Compound; Symmetry; Functional; Result
tetragonal Sc2MgCSb; P4/mmm; DFT-PBEsol; "elastic stiffness coefficient c33 187.4 GPa; elastic stiffness coefficient c44 72.35 GPa; direction-averaged Drude plasma frequency 3.426 eV; in-plane Drude plasma frequency 3.205 eV; free-carrier plasma energy in the c direction 3.830 eV; ρ0λ averaged over transport directions 19.33 10⁻¹⁶ Ω m²"
WSn; P6/mmm; DFT-HSE06; D(E) averaged from about 0.2 eV below to about 0.2 eV above EF 0.394 states/eV per atom
rhombohedral Cd4ZnS2Se3; R3m; DFT-HSE06; "a 4.197 angstrom; cell length c 51.91 angstrom; theoretical density 5.133 g/cc; average distance from each atom to its closest neighbor 2.548 angstrom; minimum first-shell distance around Cd 2.538 angstrom; first-shell Cd bond distance (max.) 2.651 angstrom"
monoclinic In3Zn3AsP2Te3; Cm; MACE-MPA-0+D3(BJ) (machine-learned potential); formation energy -0.28 eV/atom